Computed values

| Formula | Space group | Method | Remark | Magnetic moment per atom [μB per atom] | experimental value |
|---|---|---|---|---|---|
| In3ScZr12 | P4/mmm | r2SCAN | - | 0.00 | - |
| ordered FeGe0.5Si0.5 | P4/mmm | r2SCAN | - | 0.00 | FeGe0.5Si0.5 (alloy, cubic FeSi type, P213): saturation moment per atom 0.1 μB (polycrystal, 5 K, spontaneous moment, SQUID magnetometry) |
| ordered Mg0.5Zn0.5Se0.5S0.5 | R3m | HSE06 | - | 0.00 | - |
| LaO9Sb3 | Cmcm | r2SCAN | - | 0.00 | - |
| As16BMg8Sn7 | I-4 | HSEsol | - | 0.00 | - |
| ScTi2O5 | Cmcm | r2SCAN | - | 0.00 | - |
| RaAu2Bi4 | P42/mnm | r2SCAN+rVV10 | - | 0.00 | - |
| Fe14CoGa | Cmmm | r2SCAN | - | 2.40 | - |
| YMoB4 | Pbam | r2SCAN | - | 0.00 | - |
| Ba3MoO6 | P2_1/c | r2SCANh | - | 0.00 | - |
| Ag3S2Se2Ta | C2 | r2SCAN+rVV10 | - | 0.00 | - |
| Ir3Si | Cmcm | r2SCAN | - | 0.00 | - |
| Cu4MnTe4 | P-3m1 | r2SCAN+rVV10 | - | 0.00 | - |
| Al3Er3Ge2Ni | P-62m | r2SCAN | 4f moments left out | 0.00 | - |
| Ca3MgO | Pm-3m | r2SCAN | - | 0.00 | - |
| NaO6ScSi2 | C2/c | HSE06 | - | 0.00 | - |
| SrAcIn2 | Fm-3m | r2SCAN | - | 0.00 | - |
| O6SnTi2 | P4_2/mnm | HSE06 | - | 0.00 | - |
| C2Hf3Sb | P6_3/mmc | r2SCAN | - | 0.00 | - |
| Li5S4Y | Immm | r2SCAN | - | 0.00 | - |
| GaMo8O32Zr7 | C2 | r2SCAN+U | - | 0.31 | - |
| Sc2PtSi3 | P21/m | r2SCAN | - | 0.00 | - |
| S4Se2Ta2V | Cm | r2SCAN+rVV10 | - | 0.00 | - |
| AgGaMg2S4 | I-42m | r2SCAN+rVV10 | - | 0.00 | - |
| Gd8Lu7O24Rh | P-1 | r2SCAN | the magnetic order is undecided | 0.00 | - |
| ordered HgTe0.8S0.2 | P3m1 | r2SCAN+rVV10 | - | 0.00 | - |
| AgSe2Tb | I4_1md | HSE06 | 4f moments left out | 0.00 | - |
| Au4K2Sr | R-3m | r2SCAN+rVV10 | - | 0.00 | - |
| In7Ir2Y | I4/mmm | r2SCAN+rVV10 | - | 0.00 | - |
| Na2ZnGe2S6 | Cc | r2SCAN | - | 0.00 | - |
| Cl2K2O4 | P4/nmm | r2SCAN | - | 0.00 | - |
| Na2ZnCl2F2 | I4/mmm | r2SCAN+rVV10 | - | 0.00 | - |